DFT results

reduced-density amorphous InGaZnO4 (ρ = 4.75 g cm⁻³), Zn atom (neighbours O at 1.94, 1.99, 2.00 and 2.02 Å; nearest metal Zn at 2.83 Å; 3.67 Å from the defect) at an O vacancy (charge +1; the missing O was bonded to 2 In and 1 Zn; nearest metals In at 2.1 Å, Zn at 2.4 Å, Zn at 2.8 Å, Zn at 3.7 Å and Ga at 4.0 Å) | LAK on r2SCAN geometries (remark: not checked against measurements; a learned potential made the glass; the isotropic part lacks core polarization; this form is never the stable one in HSE06) | a_iso(⁶⁷Zn): 10.7 MHz | smallest-magnitude principal value of the ⁶⁷Zn hyperfine tensor: 10.0 MHz | ⁶⁷Zn hyperfine coupling Ayy (intermediate-magnitude principal value): 10.3 MHz | largest-magnitude ⁶⁷Zn A-tensor principal component: 11.9 MHz
tetragonal HfSiO4 (space group No. 141), point defect Ti_Hf, charge +1, spin 1/2, about C1 symmetry, nucleus: O with 1 Si at 1.65 Å and 2 Hf at 2.17 to 2.26 Å, 2.41 Å from the atom with the most spin | HSE06 | ¹⁷O A-tensor eigenvalue of smallest magnitude: 1.95 MHz | intermediate-magnitude principal value of the ¹⁷O hyperfine tensor: 2.92 MHz | largest-magnitude principal value of the ¹⁷O hyperfine tensor: -109 MHz | core correction A1c to the ¹⁷O Fermi-contact hyperfine coupling: 31.1 MHz
an O vacancy near the interface of amorphous Hf0.5Zr0.5O2 on amorphous SiO2, 1.9 Å into the amorphous SiO2 from interface 1, total charge 0, reaction: Si-Si + H2 → Si-H + H-Si | HISS + transition-state theory with a kT/h prefactor (remark: one path at one site in one model; may include a change elsewhere in the stack; not checked against measurements) | log10(k_forward [s⁻¹]), ZPE included, at 125 °C: -24.6 | log10(k_forward [s⁻¹]), ZPE included, at 400 °C: -9.0 | log10 kr (s⁻¹, ZPE-corrected, T = 125 °C): -16.4 | log10 kr (s⁻¹, ZPE-corrected, T = 400 °C): -4.2
4H-SiC (space group No. 186), O_C–N_C, on the hexagonal site of C and the hexagonal site of C, net spin 0 μB at charge +3 and 1 μB at charge +2 | r²SCAN (remark: the pair isn't bound at some charges) | total mass-weighted distortion ΔQ (+3/+2): 2.93 amu^½ Å | largest single-atom relaxation between charge states +3 and +2: 0.58 Å
SiH3N(CH3)2 adsorbed on Si-terminated IrSi(011) (axes b < a < c) precovered with 2.5 CH2CHCH2 per nm², 1.57 nm² cell | rev-vdW-DF2 (remark: this method missed its lab check on clean surfaces; the layer rearranges into a higher form than its reference, and a lower one may exist; it may split as it lands) | adsorption energy E_ads (negative = bound): -0.41 eV
acetylacetonate release SiI2OC(CH3)(CHC(CH3)(O))* → acac* + SiI2* on mixed Co/Si-terminated CoSi2(110), acac: acetylacetonate | harmonic transition-state theory on r2SCAN+rVV10//rev-vdW-DF2 (remark: the same calculation in rev-vdW-DF2 missed its lab check on barriers; an adsorbate has partly split) | 300 °C reverse rate constant per site at unit coverages, log10(k/s⁻¹): 8.9
amorphous In-Ga oxide (In:Ga = 1:2), Ga atom (neighbours O at 1.92, 1.94, 2.00 and 2.01 Å; H at 1.56 Å; nearest metal Ga at 2.89 Å; 1.56 Å from the defect) at interstitial H (charge -1; as H on metal; nearest metals Ga at 1.6 Å, In at 2.5 Å, Ga at 2.7 Å, Ga at 2.8 Å and In at 3.5 Å) | r²SCAN (remark: such values missed their lab check; a learned potential made the glass; usually not the lowest form at this charge; includes a lasting rearrangement of the glass) | ⁷¹Ga C_Q: -13.2 MHz | EFG asymmetry parameter η: 0.60
α-cristobalite SiO2(101) slab with single (Q3) silanols at a coverage of 4.9 nm⁻², C atom (in C9H23HfN2O; bonded to 3 H and N; 3.9 Å above the adsorbate-free surface's top heavy atom) of the adsorbed product of the step O-Hf(NEtMe)3* + iPrOH → O-Hf(NEtMe)2(OiPr)* + HNEtMe (earlier: Hf(NEtMe)4 binds at O-H and loses NEtMe as HNEtMe), coverage 0.61 per nm² | r2SCAN ΔSCF on r2SCAN+rVV10 geometries (remark: not checked against measurements; the product may have lower forms) | carbon 1s core-electron binding-energy shift relative to C bonded to 3 H and N in gaseous Hf(NEtMe)4, averaged over 4 such atoms: -0.18 eV | initial-state term of the C 1s BE shift, ref. C bonded to 3 H and N in gaseous Hf(NEtMe)4 (average of 4 such atoms): 0.19 eV | C 1s core-level shift, final-state (screening) term, referenced to the average over 4 C bound to 3 H and N in gaseous TEMAH: -0.37 eV
F on O's site in amorphous In-Ga-Zn oxide (In:Ga:Zn = 2:3:1), charge +1, as a fluoride ion, with F bonded to Ga at 1.92 Å, In at 2.31 Å | r²SCAN (remark: a learned potential made the glass) | highest harmonic vibrational frequency of the defect atoms (host fixed): 417 cm⁻¹ | atoms-in-molecules (AIM) charge on that fluorine atom: -0.80 e
hexagonal La2O3 (space group P-3m1), Cr on La's site, charge 0, spin 3/2, about Cs symmetry, nucleus: O with 1 Cr at 1.93 Å and 3 La at 2.46 to 2.56 Å, 1.93 Å from the atom with the most spin, mean of 2 alike | r2SCAN on HSE06 geometries (remark: in a test radical the isotropic part was over 25% off the all-electron value) | Fermi contact hyperfine coupling a_iso of ¹⁷O: -3.81 MHz | A_dip(¹⁷O) (A∥ = A_iso + 2A_dip): 3.25 MHz
1T-HfS2 (space group P-3m1), Re on Hf's site | DD-RSH-CAM | zero-phonon line (ZPL) for hole capture at q = -1: 1.74 eV | structural relaxation energy after a defect of charge -1 captures a hole: 0.38 eV | mean phonon energy Eph for capture of a hole by the -1 charge state: 26 meV | Huang–Rhys factor S (lower bound, hole capture, q = -1): 14.4 | classical activation energy for non-radiative capture of a hole by the defect with charge -1: 1.22 eV | luminescence peak if a centre of charge -1 captures a hole radiatively: 1.36 eV
cubic Cu (space group No. 225), Rh-F complex formed by replacing two Cu atoms with one Rh and one F, 108-site supercell, 4.02 Å apart, on lattice sites 3.57 Å apart, sharing no host neighbours | r²SCAN | minimum F-Cu distance: 2.22 Å | off-centre shift of fluorine relative to its lattice site: 0.46 Å
buckled-dimer Si0.5Ge0.5(100)p(2×2) surface without adsorbates, C atom (bonded to 3 H and Si; one of 3 alike) of intact adsorbed SiHMe3, coverage 0.82 per nm² | r2SCAN on r2SCAN+rVV10 geometries (remark: one random arrangement of the alloy) | Bader charge on C in the ground state: -0.84 e | q_Bader(C) with the core hole (hole charge included): -1.46 e | extra electrons in the adsorbate's Bader volumes with the core hole relative to the ground state (overestimate of charge transfer): 0.16 | spread of the C 1s initial-state shifts across like atoms (highest minus lowest): 0.13 eV
dissociation of adsorbed Ti(C6H6)2 into adsorbed Ti(C6H6) and C6H6 on the Si-terminated (111) surface of C54 TiSi2 carrying 7.7 CH3 per nm², 1.82 nm² cell | RPBE//rev-vdW-DF2 (remark: the surface itself rearranges; the reactant is unbound in this method, so this means little) | ETS − EIS, with the adsorbed reactant as initial state: 1.96 eV
zincblende InP (space group No. 216), Sn_In–Be_In, charge 0, Cs symmetry | RPBE at r2SCAN's lattice | average distance between the defect Be and its 4 neighbouring P atoms in a supercell of 64 lattice sites sampled at a single k-point: 2.248 Å
monoclinic HfO2 (space group No. 14), V_Hf–W_Hf, charge -3, spin 1/2, about C1 symmetry, nucleus: Hf with 7 O at 2.04 to 2.23 Å, 3.44 Å from the atom with the most spin | HSE06 (remark: hardly checked against measurements for such a metal; the isotropic part lacks core polarization) | ¹⁷⁷Hf HFC principal value Aii (lowest in magnitude): 12.9 MHz | ¹⁷⁷Hf A-tensor eigenvalue of intermediate magnitude: 13.3 MHz | hafnium-177 hyperfine interaction tensor eigenvalue farthest from zero: 14.3 MHz